First-principles data

rev-vdW-DF2 run on AlCpCl adsorbed on Al/Co-terminated CoAl(110) finished: shortest bond from adsorbate Al to surface Co = 2.42 Å, shortest bond from adsorbate Al to surface Al = 2.54 Å, shortest bond from adsorbate C to surface Co = 2.08 Å, shortest bond from adsorbate C to surface Al = 2.28 Å, Al-C bond length within the adsorbate = 2.18 Å, longest C-C bond length within the adsorbate = 1.52 Å